Simulation summary

With DFT (r2SCAN), we obtain for barium platinate [#186] a net magnetic moment of 0.00 μB per atom.

With DFT (r2SCAN), we obtain for a (10-11) slab of Cd1 N3 Ta2 [#193] (remark: perhaps lowered by a distortion) a surface energy of 0.67 J/m².